Computed values

With r2SCAN+rVV10, we obtain for Mn single atom on pristine 1T-phase PtSe2 monolayer, free-standing (TS for passing through the sheet) (remark: the spin state depends on the k-mesh) a Mn magnetic moment (Hirshfeld) of 3.93 μB and a net spin magnetization of 3 μB.
Calculations on Mn on Co's site at the basal ⟨a⟩ edge dislocation in Co (cobalt) (#194) (1/3⟨11-20⟩(0001) slip system, line direction ξ = ⟨1-100⟩, 1 defect per 8.7 Å of line length) with RPBE (remark: the guest's moment changes sign between sites or methods) yield a Hirshfeld μ(Mn), core site of 3.13 μB.
With rev-vdW-DF2, we obtain for one Mn atom on a free-standing 1H-TaS2 sheet with an O impurity on one S site of the upper surface (adatom arriving from the upper side, at its relaxed position) (remark: the spin state depends on the k-mesh) a Mn magnetic moment (Hirshfeld) of 3.77 μB and a net spin magnetization of 4.3 μB.